We ran r2SCAN on AuAgCl6 [R-3] (remark: doubtful) and found that its hole mass (harmonic mean over directions) is 1.794 m_e.